Formula	Space group	Case	Method	Result
CuAl2O4	Fd-3m	-	v2-sregTM	D(E) averaged from about 0.4 eV below to about 0.4 eV above EF 0.439 states/eV per atom; spin polarisation in the vicinity of the Fermi level -90.32 %; largest atomic spin magnetic moment 0.663 μ_B
zinc-blende cadmium sulfide	F-43m	Fe-for-Cd substitution, 1 of 16 replaced	r2SCAN	net spin magnetic moment per cell 4 μ_B; largest atomic spin magnetic moment 3.447 μ_B
Ti₄Ni₂O (titanium nickel oxide)	Fd-3m	S-for-O substitution, 1 of 4 replaced	PBEsol	substitution energy 3.68 eV
In₅GaAs₂Sb₄	Pm	Sn-for-Sb substitution (site 4 of 4), 1 of 8 replaced	r2SCAN	D(E) averaged from about 0.4 eV below to about 0.4 eV above EF 0.467 states/eV per atom